Simulation summary

Task: estimate the r²SCAN result for MgCa2Si2O7 in P21/c.
Answer: gap slope with pressure 77.1 meV/GPa, computed gap slope with log volume -4.73 eV, computed least direct gap slope with log volume -4.73 eV and hydrostatic bulk modulus 61.4 GPa
When MgCa2Si2O7 (akermanite, normal (N) structure) is measured, the bulk modulus is 93.5 GPa (zero-pressure value from Birch-Murnaghan fit to high-pressure N structure, K' = 4, synchrotron powder diffraction).

Q: What does r²SCAN give for AlCrTa in Amm2?
A: The bulk modulus is 172 GPa.

Q: What does r²SCAN give for Ti2PdZn in I4/mmm?
A: The mean Bader basin volume (Ti) is 11.6 Å³, the mean Bader basin volume (Pd) is 21.9 Å³ and the mean Bader basin volume (Zn) is 16.6 Å³.

Q: What does r²SCAN give for LaMg2Ni9 in R-3m?
A: The plasma frequency is 3.05 eV, the rms Fermi velocity is 2.67 ×10⁵ m/s, the resistivity times mean free path is 16.3 ×10⁻¹⁶ Ω m², the lowest plasma frequency is 2.74 eV, the highest plasma frequency is 3.20 eV and the resistivity times mean free path along best axis is 15.2 ×10⁻¹⁶ Ω m².

Task: estimate the r²SCAN result for NiSnSe4 in Imma.
Answer: interband ε2 (0.5 eV) 2.7, interband ε2 (0.75 eV) 6.6, interband ε2 (1 eV) 19, interband ε2 (1.25 eV) 16, interband ε2 (1.5 eV) 16 and interband ε2 (2 eV) 9.4

Q: What does r²SCAN+U give for Ca2CrTaO6 in P21/c?
A: The computed least direct gap slope with log volume is -0.56 eV, the log moment slope with log volume is 0.17 and the hydrostatic bulk modulus is 185 GPa.

Q: What does r²SCAN give for TcAgLi2F8 in Cmmm?
A: The hole mass (along b) is 20 m_e and the hole mass (along a) is 20 m_e.

Q: What does r²SCAN give for BaZn2Hf2O7 in I4/mmm?
A: The computed least direct gap slope with log volume is -9.75 eV and the hydrostatic bulk modulus is 162 GPa.

Task: estimate the r²SCAN result for ReTmNa2N4 in Pmn21.
Answer: hole mass (along c) 3.8 m_e, hole mass (along a) 4.0 m_e and hole mass (along b) 12 m_e

Task: estimate the r²SCAN result for AlGa4Ba4 in P42/n.
Answer: mean Bader charge (Ba) 0.95 e, mean Bader charge (Ga) -1.06 e and mean Bader charge (Al) 0.45 e

Q: What does r²SCAN+rVV10 give for YTe2 in P4/nmm?
A: The field gradient Vzz (Y) is -2.87 ×10²¹ V/m² and the field gradient's asymmetry (Y) is 0.00.

Q: What does r²SCAN+rVV10 give for VBr3F6 in P-1?
A: The nearest neighbours (V–F) is 1.74 Å, the nearest neighbours (Br–F) is 2.28 Å and the nearest neighbours (Br–Br) is 2.31 Å.

Task: estimate the r²SCAN+rVV10 result for SrTeS3 in Pnma.
Answer: energy of formation -0.99 eV per atom

Q: What does r²SCAN+U give for Cr2MnBiO8 in Cmmm?
A: The states at the Fermi level is 0.18 per eV per atom.

Task: estimate the r²SCAN result for PdYSi in Pmmn.
Answer: bulk modulus 118 GPa

Q: What does r²SCAN+rVV10 give for Bi3Pt2Ba3 in Cmcm?
A: The interband ε2 (0.5 eV) is 28, the interband ε2 (0.75 eV) is 17, the interband ε2 (1 eV) is 14, the interband ε2 (1.25 eV) is 12, the interband ε2 (1.5 eV) is 12 and the interband ε2 (2 eV) is 9.6.

Q: What does r²SCAN give for VSrSbO6 in P-31c?
A: The mean Bader basin volume (Sr) is 17.7 Å³, the mean Bader basin volume (V) is 6.2 Å³, the mean Bader basin volume (Sb) is 9.0 Å³ and the mean Bader basin volume (O) is 15.0 Å³.

Task: estimate the r²SCAN+rVV10 result for C11H17F3N2O2 in P-1.
Answer: nearest neighbours (H–O) 1.01 Å, nearest neighbours (H–N) 1.02 Å, nearest neighbours (C–H) 1.08 Å, nearest neighbours (C–O) 1.25 Å, nearest neighbours (C–N) 1.33 Å and nearest neighbours (C–F) 1.34 Å

Q: What does r²SCAN+U give for La2AlVO6 in P21/c?
A: The mean Bader charge (La) is 2.14 e, the mean Bader charge (Al) is 2.59 e, the mean Bader charge (V) is 1.93 e and the mean Bader charge (O) is -1.47 e.

Q: What does r²SCAN+U give for BaSr7Cu2Co6O24 in Amm2?
A: The states at the Fermi level per eV per atom of its element (Ba 5d) is 0.018, the states at the Fermi level per eV per atom of its element (Sr 4d) is 0.019, the states at the Fermi level per eV per atom of its element (Cu 3d) is 0.47, the states at the Fermi level per eV per atom of its element (Co 3d) is 0.15 and the states at the Fermi level per eV per atom of its element (O 2p) is 0.49.

Task: estimate the r²SCAN+rVV10 shifted to the HSE06 gap result for Pu2RbSbS8 in Cm.
Answer: refractive index at 589 nm (at 5° from c) 2.62, refractive index at 589 nm (nearly perpendicular to the bc plane) 2.92 and refractive index at 589 nm (along b) 3.33

Q: What does r²SCAN give for Ga4AgIrY2 in Amm2?
A: The mean interband ε2 from 800 to 2500 nm is 28.

Q: What does r²SCAN+rVV10 give for C19H14Cl2O3 in P21?
A: The volume is 10.5 Å³ per atom.

Q: What does HSE give for Eu2Si in Pnma?
A: The computed gap of one spin is 0.65 eV.

Task: estimate the r²SCAN result for Au3Sr2 in R-3m.
Answer: reflectance (450 nm) 35 %, reflectance (550 nm) 46 %, reflectance (633 nm) 71 % and reflectance (650 nm) 72 %

Q: What does r²SCAN give for K3ThPa2O9 in P-3m1?
A: The states at Fermi level with spin-orbit coupling is 0.22 per eV per atom.

Task: estimate the r²SCAN result for Nb4InB2As in P-6m2.
Answer: energy of formation -0.63 eV per atom

Q: What does r²SCAN+rVV10 give for MnFrTe2 in C2/c?
A: The nearest neighbours (Mn–Te) is 2.63 Å and the nearest neighbours (Fr–Te) is 3.94 Å.

Task: estimate the r²SCAN result for AgCaBaF7 in P21/c.
Answer: volume 14.9 Å³ per atom

Q: What does r²SCAN give for Ga2Cu2MgSc in P-3m1?
A: The states at the Fermi level is 0.41 per eV per atom.

Q: What does r²SCAN give for SnAlTi4N2 in P-6m2?
A: The absorption of a small sphere in water (400 to 700 nm) is 14 μm²/μm³ and the absorption of a small sphere in water (700 to 1350 nm) is 6.0 μm²/μm³.

Q: What does r²SCAN+rVV10 give for C6H10N20O6 in P-1?
A: The distance to the next valence band is 0.29 eV.